Formula; Symmetry; Functional; Result; measured
LiAlCl4; P21/c; r2SCAN meta-GGA; incompressibility 10 GPa; -
rhombohedral Cs2HF; R-3m; r2SCAN+rVV10; "hull distance 7 meV/atom; cohesive energy per atom 2.80 eV per atom; ρ_calc 4.18 g/cm^3"; -
PbSe; Cmcm; r2SCAN+rVV10; "electron effective mass along b 0.11 m₀; effective mass of electrons along the crystallographic a axis 0.43 m₀; me* along c 0.43 m₀"; PbSe (Fm-3m): electron mass 0.3 m_e (density-of-states), electron mass 0.07 m_e (300 K)
orthorhombic Al2Sr3As4; Pnnm; r2SCAN+rVV10; "average Bader volume of Sr 20.0 Å³; average Bader volume of Al 8.4 Å³; average Bader volume of As 41.3 Å³"; -